Task: estimate the r2SCAN+rVV10 result for ordered LaI1.5Cl1.5 (P-6).
Answer: formation energy -2.31 eV atom⁻¹

Q: What does r2SCAN+rVV10 give for BaCa2Se4Zn (Cmcm)?
A: The formation energy is -1.95 eV atom⁻¹.